[r²SCAN] CuY2As in Amm2 (remark: metallic, and in good metals electrons carry most of the heat): B/G ratio = 1.58, longitudinal elastic wave velocity (v_l) = 5.10 km s⁻¹, transverse acoustic velocity = 2.99 km s⁻¹, mean acoustic wave velocity = 3.31 km s⁻¹, Debye temperature T_D = 352 K, minimal lattice thermal conductivity (k_min) = 0.78 W m⁻¹ K⁻¹
[r²SCAN] SnMnAu2 in P4/mmm: calculated E_g = 0.0 eV